Simulation summary

At the r2SCAN level, Pd5AgP (P4/mmm) shows a Tc with μ* = 0.10 of 0.00 K and a Tc with μ* = 0.16 of 0.00 K.
According to r2SCAN, MnP-type PdGe (Pnma) has a Tc with μ* = 0.10 of 0.11 K and a Tc with μ* = 0.16 of 0.00 K.
According to r2SCAN, C15 LaMg2 (Fd-3m) has a Tc with μ* = 0.10 of 1.5 K and a Tc with μ* = 0.16 of 0.57 K.
At the r2SCAN level, HfZr3N (Pm-3m) shows a Tc with μ* = 0.10 of 2.4 K and a Tc with μ* = 0.16 of 0.81 K.
According to r2SCAN, YbCuAl (P-62m) has a Tc with μ* = 0.10 of 0.00 K and a Tc with μ* = 0.16 of 0.00 K.
At the PBEsol + SOC level, Y2HfN3 (Immm) shows a Tc with μ* = 0.10 of 0.92 K and a Tc with μ* = 0.16 of 0.00 K.
At the r2SCAN level, HfPdGa (P-62c) shows a Tc with μ* = 0.10 of 1.7 K and a Tc with μ* = 0.16 of 0.65 K.
According to r2SCAN, Hf2GaC (P63/mmc) has a Tc with μ* = 0.10 of 0.00 K and a Tc with μ* = 0.16 of 0.00 K.
At the r2SCAN level, Ca2Pd3Ge (R-3m) shows a Tc with μ* = 0.10 of 0.00 K and a Tc with μ* = 0.16 of 0.00 K.
At the r2SCAN level, Al8Si (I4/mmm) shows a Tc with μ* = 0.10 of 4.2 K and a Tc with μ* = 0.16 of 1.5 K.
According to PBEsol + SOC, alpha-WP2 has a Tc with μ* = 0.10 of 0.24 K and a Tc with μ* = 0.16 of 0.00 K.
According to PBEsol + SOC, NiCuSb2 (P-3m1) has a Tc with μ* = 0.10 of 0.00 K and a Tc with μ* = 0.16 of 0.00 K.